Calculated properties

* Si0.5Ge0.5(100)-(2×1), with one Cl on each dimer atom versus amorphous SiO2 with 4.1 OH per nm², initial uptake of SiHCl3 with no inhibitor, precursor at 10 Pa: transition-state theory on rev-vdW-DF2//r2SCAN+rVV10 (no better than guessing on published processes) (remark: this method missed its lab check on sticking probabilities; first steps on ideal surfaces, not a film's selectivity; one patch of a glass that a learned potential made; the limits are for a further step that takes 1 s or no time; the slab has a lower form; this approach missed its lab check on selectivity; uptake on Cl-terminated SiGe may be too low) lower bound of the base-10 logarithm of the relative uptake rate on chlorine-terminated SiGe versus SiO$_2$ at 400 °C -19.1, lower bound of the base-10 logarithm of the relative uptake rate on chlorine-terminated SiGe versus SiO$_2$ at 500 °C -18.2, lower bound of the base-10 logarithm of the relative uptake rate on chlorine-terminated SiGe versus SiO$_2$ at 600 °C -17.5, upper bound on log10 of the uptake rate ratio of Cl-terminated SiGe to SiO$_2$ at 400 °C -7.5, upper bound on log10 of the uptake rate ratio of Cl-terminated SiGe to SiO$_2$ at 500 °C -6.4, upper bound on log10 of the uptake rate ratio of Cl-terminated SiGe to SiO$_2$ at 600 °C -5.5